Simulation summary

With r2SCAN+rVV10, we obtain for a Pca2_1 Hf₀.₅Zr₀.₅O₂ (011) slab in vacuum (12 cation layers) (polar axis c, Hf and Zr in alternate planes, with 1 × (OH⁻ added on the positive face and H⁺ added on the negative face) per 37 Å² cell) (remark: not checked against measurements) an E_surf (mean of both faces, relative to the crystal and free H2O at 0 K) of 1.40 J m⁻², an E_rel w.r.t. monoclinic P21/c bulk and H₂O(g) at 0 K of 311.4 meV per cation and a relative energy of the parent bulk polymorph, referenced to bulk monoclinic P21/c of 38.7 meV per cation.
With one-shot HSE06 on r2SCAN+rVV10 orbitals and geometries, we obtain for a Pca2_1 HfO₂ (100) slab in vacuum (6 cation layers) (polar axis c, with 2 NH3 taken up on each face per 25 Å² cell) (remark: not checked against measurements; it may have no barrier to the lower form; only metastable) an E_surf (mean of both faces, relative to the crystal and free NH3 at 0 K) of 0.68 J m⁻², an E_rel w.r.t. monoclinic P21/c bulk and NH₃(g) at 0 K of 250.3 meV per cation and an adsorption energy per NH₃ relative to the bare film (negative if favorable) of -0.672 eV.